Simulation summary

DFT (PBEsol) gives CdHgSe2 (P3m1) a ΔH_f of -0.4 eV/atom.
PET-OMat-S (machine-learned potential) gives AlGaNAs (P3m1) a ΔH_f of -0.3 eV/atom.
DFT (PBE) predicts that ReMo3Te8 (Imm2) (remark: doubtful: it includes the strain energy of another functional's geometry) has a ΔH_f of -0.1 eV/atom.
DFT (PBEsol) predicts that monoclinic indium gallium nitride In3GaN4 (Cm) (remark: doubtful) has a ΔH_f of -0.1 eV/atom.
revPBE gives orthorhombic MnFe2Pt2Ni7 intermetallic (Pmmm) (remark: doubtful: it includes the strain energy of another functional's geometry) a ΔH_f of -0.2 eV/atom.
PBE+U predicts that orthorhombic rubidium potassium cobalt fluoride RbKCo2F8 (Pmmn) has a ΔH_f of -2.6 eV/atom.
r²SCAN+SOC gives trigonal Si3Ge13 (P3m1) (remark: doubtful: it includes the strain energy of another functional's geometry) a ΔH_f of 0.0 eV/atom.
DFT (r2SCAN) predicts that monoclinic lanthanum yttrium oxide La3YO6 (Pm) (remark: doubtful: it includes the strain energy of another functional's geometry) has a ΔH_f of -3.8 eV/atom.
MACE-MPA-0 (machine-learned potential) predicts that rhombohedral nickel trialuminide (R-3m) has a ΔH_f of -0.2 eV/atom. In experiments on NiAl3 (Pnma), the formation enthalpy is -150.6 kJ/mol.
MACE-MPA-0 (machine-learned potential) gives cubic tantalum niobium carbide Ta3NbC4 (Pm-3m) a ΔH_f of -0.6 eV/atom.
DFT (PBE) predicts that tetragonal TaGeSi (P4/mmm) (remark: doubtful: it includes the strain energy of another functional's geometry) has a ΔH_f of -0.3 eV/atom.
MACE-MPA-0 (machine-learned potential) gives tetragonal LiSbHf2O6 (I-42m) a ΔH_f of -2.7 eV/atom.
PET-OMat-S (machine-learned potential) predicts that tetragonal TiAuLi2 intermetallic (P4/mmm) has a ΔH_f of 0.0 eV/atom.
MACE-MPA-0 (machine-learned potential) predicts that tetragonal HfNbGe2O8 (P-4m2) has a ΔH_f of -2.3 eV/atom.
DFT (r2SCAN) predicts that orthorhombic CoCuSn2 intermetallic (Pmn2_1) (remark: doubtful: it includes the strain energy of another functional's geometry) has a ΔH_f of 0.2 eV/atom.
DFT (PBEsol) gives rhombohedral BiGaAsSb (R3m) a ΔH_f of 0.1 eV/atom.